DFT results

Q: What does DFT-r2SCAN give for the Ni-Ir compound Ni3Ir2 [R-3m]?
A: The imaginary part of the dielectric constant due to interband transitions at 3 eV is 13 and the imaginary part of the dielectric constant due to interband transitions at 5 eV is 5.6.

Task: estimate the DFT-r2SCAN result for AuCu3-type YPd3.
Answer: imaginary part of the dielectric constant due to interband transitions at 3 eV 23 and imaginary part of the dielectric constant due to interband transitions at 5 eV 11

Task: estimate the DFT-r2SCAN result for the Zr-Pd-Cu compound Zr8Pd3Cu [P4/mmm].
Answer: imaginary part of the dielectric constant due to interband transitions at 0.5 eV 47, imaginary part of the dielectric constant due to interband transitions at 0.75 eV 46, imaginary part of the dielectric constant due to interband transitions at 1 eV 46, imaginary part of the dielectric constant due to interband transitions at 1.25 eV 32, imaginary part of the dielectric constant due to interband transitions at 1.5 eV 29 and imaginary part of the dielectric constant due to interband transitions at 2 eV 28

Task: estimate the DFT-r2SCAN result for yttrium ruthenium platinum germanide (Y2RuPt3Ge4) [P-4m2].
Answer: imaginary part of the dielectric constant due to interband transitions at 0.5 eV 36, imaginary part of the dielectric constant due to interband transitions at 0.75 eV 37, imaginary part of the dielectric constant due to interband transitions at 1 eV 28, imaginary part of the dielectric constant due to interband transitions at 1.25 eV 28, imaginary part of the dielectric constant due to interband transitions at 1.5 eV 23 and imaginary part of the dielectric constant due to interband transitions at 2 eV 18

Task: estimate the DFT-r2SCAN result for Ba2Mg6ZnAl [R-3m].
Answer: imaginary part of the dielectric constant due to interband transitions at 3 eV 7.8 and imaginary part of the dielectric constant due to interband transitions at 5 eV 2.1

Q: What does DFT-r2SCAN give for hafnium titanium tin carbide (HfTi2SnC) [P4/mmm]?
A: The imaginary part of the dielectric constant due to interband transitions at 3 eV is 17 and the imaginary part of the dielectric constant due to interband transitions at 5 eV is 11.

Q: What does DFT-r2SCAN give for lanthanum nickel phosphide (LaNi2P4) [I4/mmm]?
A: The imaginary part of the dielectric constant due to interband transitions at 0.5 eV is 6.7, the imaginary part of the dielectric constant due to interband transitions at 0.75 eV is 14, the imaginary part of the dielectric constant due to interband transitions at 1 eV is 22, the imaginary part of the dielectric constant due to interband transitions at 1.25 eV is 26, the imaginary part of the dielectric constant due to interband transitions at 1.5 eV is 19 and the imaginary part of the dielectric constant due to interband transitions at 2 eV is 17.

Q: What does DFT-r2SCAN give for the Ba-Ni-Rh-In compound Ba2NiRhIn4 [Amm2]?
A: The imaginary part of the dielectric constant due to interband transitions at 0.5 eV is 60, the imaginary part of the dielectric constant due to interband transitions at 0.75 eV is 38, the imaginary part of the dielectric constant due to interband transitions at 1 eV is 36, the imaginary part of the dielectric constant due to interband transitions at 1.25 eV is 22, the imaginary part of the dielectric constant due to interband transitions at 1.5 eV is 17 and the imaginary part of the dielectric constant due to interband transitions at 2 eV is 12.